Simulation summary

1. reaction of H₃PO₄(aq) with the low-k SiOCH model cluster Si(OSiH₃)₂(CH₃)-OSiH₃ that cleaves the Si–O bond, explicit solvation by 3 further H2O, 1 mol dm⁻³ etchant, by an associative mechanism: B3LYP-D4/C-PCM (remark: this method missed its lab check) Gibbs energy rise at 25 °C (between the two points that set ωB97M-V's barrier) 90.8 kJ/mol
2. Cl at the Rh(111)/TiN(111) coincidence interface with Ti-terminated TiN, optimal segregation site, A = 1.00 nm² per solute, coincidence lattice of 16:13 surface meshes, azimuthal rotation 13.9°, TiN strained by -0.4% and -0.4%: r²SCAN (remark: an idealized interface, with no sites tried inside the TiN) shortest Cl-Ti distance from the solute 2.31 Å, shortest Cl-Rh distance from the solute 2.33 Å, Bader charge of the Cl solute -0.61 e, Hirshfeld magnetic moment of the Cl solute 0.00 μB, Voronoi volume of the Cl solute 14.5 Å³